Task: estimate the MACE-MPA-0 (machine-learned potential) result for Mg3Tl4Al2 (space group C2/m).
Answer: average volume per atom 24.8 Å3/atom

Q: What does DFT-PBEsol give for trigonal Hf3Ti2VN6 (hafnium titanium vanadium nitride) (space group P3m1)?
A: The a-axis length is 3.078 Å and the cell length c is 14.96 Å.

Q: What does OFR2 give for monoclinic Hf5ZrCo2 intermetallic (space group Cm) (remark: doubtful: it includes the strain energy of another functional's geometry)?
A: The formation energy referenced to the Cmcm phases of Zr3Co and Hf3Co is 2.539 meV per atom.

Task: estimate the HSE06+D3(BJ) result for a neutral Hf-on-Te antisite in monoclinic Hf3ZrSe6Te2 (space group P2/m) (24-atom cell).
Answer: mean density of states in a window of roughly ±0.4 eV centred on E_F 0.324 states/eV per atom

Task: estimate the AM05 result for rhombohedral La6IrCoPt2 intermetallic (space group R3).
Answer: mean density of states in a window of roughly ±0.4 eV centred on E_F 0.777 states/eV per atom

Q: What does DFT-HSE06 give for the (100) face of tetragonal LaRuNiGa2 intermetallic (space group P4/nmm) (6.5 Å film) (remark: doubtful: it includes the strain energy of another functional's geometry)?
A: The surface energy σ is 1.40 J/m2.

Task: estimate the DFT-PBEsol result for the (11-20) face of rhombohedral CuPbF6 (copper lead fluoride) (space group R-3) (10.8 Å film).
Answer: surface energy σ 0.53 J/m2

Q: What does v2-sregTM give for the (110) face of monoclinic BaIn3Bi2 intermetallic (space group C2/m) (10.6 Å film)?
A: The mean density of states in a window of roughly ±0.2 eV centred on E_F is 0.397 states/eV per atom.

Q: What does r2SCAN+rVV10 give for Ga on the Zn site in monoclinic Cu4ZnAl intermetallic (space group C2/m) (1 in 6)?
A: The ΔE_sub is -0.06 eV.

Task: estimate the DFT-HSE06 result for a neutral Zn-on-Sn antisite (site 2 of 4) in a sheet of MgSn4ZnO6 (36-atom cell) (remark: doubtful).
Answer: ionization potential (IP) 5.59 eV

Q: What does DFT-HSE06 give for a neutral Sc vacancy in tetragonal SrScAs (strontium scandium arsenide) (space group P4/nmm) (48-atom cell, from the pure elements) (remark: doubtful: it includes the strain energy of another functional's geometry)?
A: The E_f is 0.66 eV.

Q: What does DFT-HSE06 give for orthorhombic Al3As2Sb (space group Pmn21)?
A: The theoretical largest E_g near the Fermi energy is 1.303 eV and the theoretical energy separation between the highest filled and lowest empty states is 1.303 eV.

Q: What does DFT-r2SCAN give for monoclinic SrRhO4 (strontium rhodium oxide) (space group C2/c)?
A: The ρ is 4.720 g/cm3, the average nearest-neighbour interatomic distance is 1.974 Å, the a-axis length is 5.554 Å, the b lattice parameter is 13.05 Å, the cell length c is 4.946 Å and the β angle of the conventional unit cell is 92.45 degrees.

Q: What does DFT-HSE06 give for the (010) surface of Mg2B (space group C2/m) (9.4 Å film) (remark: doubtful: it includes the strain energy of another functional's geometry)?
A: The surface energy σ is 1.24 J/m2.

Task: estimate the PET-OMat-S (machine-learned potential) result for triclinic NbGaF6 (niobium gallium fluoride) (space group P-1).
Answer: average volume per atom 21.7 Å3/atom

Task: estimate the DFT-HSE06 result for the (11-20) face of trigonal Cs2TcF6 (cesium technetium fluoride) (space group P-3m1) (6.2 Å film).
Answer: E_vac − E_F 4.20 eV

Q: What does DFT-PBEsol give for the (100) face of tetragonal Pt3Cu4 intermetallic (space group I4/mmm) (4.1 Å film)?
A: The mean density of states in a window of roughly ±0.2 eV centred on E_F is 0.880 states/eV per atom.

Q: What does r2SCAN+SOC give for a neutral Pd-on-Sb antisite in trigonal PdPtSb2 (palladium platinum antimonide) (space group P-3m1) (36-atom cell, from the pure elements) (remark: doubtful: it includes the strain energy of another functional's geometry)?
A: The E_f is 0.88 eV.

Q: What does DFT-r2SCAN give for monoclinic Sc3Hf2N4 (scandium hafnium nitride) (space group C2/m)?
A: The a-axis length is 10.62 Å, the b lattice parameter is 3.217 Å, the cell length c is 7.820 Å, the ρ is 7.888 g/cm3, the average nearest-neighbour interatomic distance is 2.195 Å and the β angle of the conventional unit cell is 120.4 degrees.

Task: estimate the DFT-r2SCAN result for Cl on the Se site (site 4 of 4) in monoclinic Mg3Pb4S3Se4 (space group Cm) (1 in 12).
Answer: ΔE_sub -0.33 eV

Task: estimate the DFT-r2SCAN result for Y on the La site in hexagonal LaAg2Al3 intermetallic (space group P6/mmm) (1 in 9).
Answer: a-axis length 5.585 Å, cell length c 4.378 Å, doped-site bond distance d_avg, averaged over the 18 nearest neighbours 3.413 Å and ΔV/V (per-atom volumes) -0.663 %

Q: What does OFR2 give for monoclinic HfTiMo2N4 (hafnium titanium molybdenum nitride) (space group C2/m)?
A: The mean density of states in a window of roughly ±0.2 eV centred on E_F is 0.425 states/eV per atom.

Task: estimate the MS0 result for a sheet of monoclinic gallium monochloride (GaCl) (space group C2/m) (1 layer).
Answer: ionization potential (IP) 4.90 eV

Q: What does DFT-r2SCAN give for the (100) face of tetragonal Ti2W2CN (space group I-4m2) (8.4 Å film)?
A: The surface energy σ is 2.21 J/m2.